DFT results

r²SCAN+rVV10 predicts that the short-circuited TiN(111)/Pca2_1-HfO2(001)/TiN(111) heterostructure with each electrode terminated by its Ti plane (8 cation planes thick, rock-salt TiN strained to fit the film, abrupt single-domain model, polarization counted from cubic fluorite, with 1/2 O added for each outermost cation at its top interface, polarized toward the top interface, at the interface that the polarization points away from) (remark: not checked against measurements) has an areal density of contacts from the film's O to the electrode's Ti of 22.9 per nm², a shortest length of contacts from the film's O to the electrode's Ti of 2.07 Å, a mean length of contacts from the film's O to the electrode's Ti of 2.16 Å, an areal density of contacts from the film's Hf to the electrode's Ti of 28.0 per nm², a shortest length of contacts from the film's Hf to the electrode's Ti of 2.91 Å and a mean length of contacts from the film's Hf to the electrode's Ti of 3.45 Å.